First-principles data

| formula | symmetry | functional | result |
|---|---|---|---|
| Ge8H24N6NiO4 | P-1 | HSE06+SOC | calculated band gap 3.71 eV |
| HgBe3S3Te | P3m1 | DFT (PBEsol) | shear modulus (Hill average) 37.06 GPa; Young's modulus (Hill average) 94.81 GPa; elastic constant C11 113.9 GPa; elastic constant C12 43.64 GPa; elastic constant C13 41.00 GPa |